- intermetallic La6FeRuBi2 (R3m): MS-B86bl (remark: doubtful: the cell and its end members may not have kept one structure) energy of mixing from La3FeBi and La3RuBi in the R3m structure -1.631 meV/atom